First-principles data

α-cristobalite SiO2(101) with 4.9 single silanols per nm², etch step (*O)2(*S)SiF + HF(g) + NH3(g) → (*O)(*S)SiF2 + *OH + NH3(g) (HF breaking the Si-O back bond, with NH3 as the proton's relay; S in place of one of the site's O neighbours), 1.63 nm² cell by r²SCAN+rVV10 (remark: the saddle covers only a later part of the step) -> Bader charge of the reacting O atom at the transition state -1.52 e, Bader charge of the reacting Si atom at the transition state 3.24 e, Bader charge of the reacting F atom at the transition state -0.87 e, Bader charge of the reacting N atom at the transition state -1.10 e